Simulation summary

Zr3Ru2Pt (space group P4/mmm, #123)
functional: MACE-MPA-0 (machine-learned potential)
min. optical phonon freq. at Γ (imag. as negative): 52.98 cm-1

Sr2Mo2NO5 (space group P4/mmm)
functional: DFT-PBEsol
min. optical phonon freq. at Γ (imag. as negative): 84.11 cm-1